DFT results

[r²SCAN+rVV10] FeOCl [Pca2_1]: total magnetic moment per atom = 0.00 μB per atom
[r²SCAN+U] RaFeSi2O6 [P4/mmm]: total magnetic moment per atom = 0.00 μB per atom
[DFT-r2SCAN] Cs5(N3)Se2 [C2/c]: total magnetic moment per atom = 0.00 μB per atom
[r²SCAN+rVV10] MgBe13 [Fm-3c]: total magnetic moment per atom = 0.00 μB per atom
[DFT-HSE06] BaSnH3 [C2/m]: total magnetic moment per atom = 0.00 μB per atom
[DFT-r2SCAN] ThUN2 [R-3m]: total magnetic moment per atom = 0.45 μB per atom
[r²SCAN+rVV10] K3Ac2Te4I [R-3m]: total magnetic moment per atom = 0.00 μB per atom
[DFT-r2SCAN] Li3CuSiO4 [Fmm2]: total magnetic moment per atom = 0.00 μB per atom